Q: What does r²SCAN+rVV10 shifted to the HSE06 gap give for Rb$_{2}$LiAlSb$_{2}$ (Ibam)?
A: The refractive index at long wavelengths is 2.70, the electronic permittivity is 7.29, the refractive index at 589 nm is 3.35, the birefringence at long wavelengths is 0.192, the birefringence at 589 nm is 0.423 and the onset of direct absorption at 1 per μm is 2.11 eV.

Task: estimate the r²SCAN shifted to the HSE06 gap result for RbSc$_{3}$O$_{5}$ (Pnma).
Answer: refractive index at long wavelengths 1.89, electronic permittivity 3.56, refractive index at 589 nm 1.92, birefringence at long wavelengths 0.082, birefringence at 589 nm 0.088 and Abbe number 41

Task: estimate the r²SCAN+rVV10 shifted to the HSE06 gap result for CH$_{5}$O$_{3}$P (P2$_{1}$/c).
Answer: refractive index at long wavelengths 1.53, electronic permittivity 2.33, refractive index at 589 nm 1.54, birefringence at long wavelengths 0.004, birefringence at 589 nm 0.005 and Abbe number 81

Task: estimate the r²SCAN+rVV10 shifted to the HSE06 gap result for La$_{3}$AlCrSe$_{7}$ (P1).
Answer: refractive index at long wavelengths 2.64, electronic permittivity 6.96, refractive index at 589 nm 2.42, birefringence at long wavelengths 0.117, birefringence at 589 nm 1.016 and onset of direct absorption at 1 per μm 1.83 eV

Q: What does r²SCAN shifted to the HSE06 gap give for K₄NaPu₃O₁₂ (Im-3m)?
A: The refractive index at long wavelengths is 2.09, the electronic permittivity is 4.36, the refractive index at 589 nm is 2.22, the onset of direct absorption at 1 per μm is 2.63 eV, the calculated onset above band gap is 0.32 eV and the onset of direct absorption at 10 per μm is 3.03 eV.

Task: estimate the r²SCAN shifted to the HSE06 gap result for Ca$_{2}$Ga$_{2}$Sn$_{2}$O$_{9}$ (Pbcn).
Answer: refractive index at long wavelengths 1.84, electronic permittivity 3.39, refractive index at 589 nm 1.87, birefringence at long wavelengths 0.021, birefringence at 589 nm 0.021 and Abbe number 39

Q: What does r²SCAN shifted to the HSE06 gap give for Gd$_{2}$CF$_{2}$ (P$\bar{3}$m1)?
A: The refractive index at long wavelengths is 2.57, the electronic permittivity is 6.60, the refractive index at 589 nm is 3.26, the birefringence at long wavelengths is 0.243, the birefringence at 589 nm is 0.653 and the onset of direct absorption at 1 per μm is 1.90 eV.

Task: estimate the r²SCAN+rVV10 shifted to the HSE06 gap result for PuOCl$_{4}$ (I4/m).
Answer: refractive index at long wavelengths 2.33, electronic permittivity 5.43, refractive index at 589 nm 2.92, birefringence at long wavelengths 0.245, birefringence at 589 nm 0.695 and onset of direct absorption at 1 per μm 1.79 eV

Task: estimate the r²SCAN+U shifted to the HSE06 gap result for BaYCuFeO$_{5}$ (P4mm).
Answer: refractive index at long wavelengths 2.18, electronic permittivity 4.77, refractive index at 589 nm 2.31, birefringence at long wavelengths 0.243, birefringence at 589 nm 0.354 and Abbe number 10

Q: What does r²SCAN shifted to the HSE06 gap give for K$_{3}$PaO$_{4}$ (P2/c)?
A: The refractive index at long wavelengths is 1.74, the electronic permittivity is 3.02, the refractive index at 589 nm is 1.76, the birefringence at long wavelengths is 0.059, the birefringence at 589 nm is 0.064 and the Abbe number is 42.

Q: What does r²SCAN shifted to the HSE06 gap give for Pb6Sb2O13 (Imm2)?
A: The refractive index at long wavelengths is 2.27, the electronic permittivity is 5.16, the refractive index at 589 nm is 2.39, the birefringence at long wavelengths is 0.017, the birefringence at 589 nm is 0.022 and the onset of direct absorption at 1 per μm is 2.79 eV.

Task: estimate the r²SCAN shifted to the HSE06 gap result for Cs$_{4}$CaZn$_{3}$F$_{12}$ (R$\bar{3}$m).
Answer: refractive index at long wavelengths 1.52, electronic permittivity 2.31, refractive index at 589 nm 1.53, birefringence at long wavelengths 0.003, birefringence at 589 nm 0.003 and Abbe number 91

Q: What does r²SCAN shifted to the HSE06 gap give for Tl$_{2}$SeCl$_{2}$F$_{4}$ (I4/mmm)?
A: The refractive index at long wavelengths is 2.03, the electronic permittivity is 4.13, the refractive index at 589 nm is 2.13, the birefringence at long wavelengths is 0.328, the birefringence at 589 nm is 0.469 and the Abbe number is 12.

Q: What does r²SCAN shifted to the HSE06 gap give for CaP$_{4}$O$_{11}$ (Cmce)?
A: The refractive index at long wavelengths is 1.50, the electronic permittivity is 2.25, the refractive index at 589 nm is 1.51, the birefringence at long wavelengths is 0.027, the birefringence at 589 nm is 0.027 and the Abbe number is 80.
In experiments on CaP4O11 (phase not stated), the refractive index is 1.47 (at 589 nm, least principal value).

Q: What does r²SCAN shifted to the HSE06 gap give for K$_{5}$NpO$_{4}$(O$_{2}$)$_{2}$ (I$\bar{4}$)?
A: The refractive index at long wavelengths is 1.87, the electronic permittivity is 3.50, the refractive index at 589 nm is 2.00, the birefringence at long wavelengths is 0.076, the birefringence at 589 nm is 0.281 and the Abbe number is 4.2.

Task: estimate the r²SCAN+rVV10 shifted to the HSE06 gap result for KCeSiS$_{4}$ (P2$_{1}$).
Answer: refractive index at long wavelengths 2.00, electronic permittivity 4.00, refractive index at 589 nm 2.04, birefringence at long wavelengths 0.069, birefringence at 589 nm 0.078 and Abbe number 33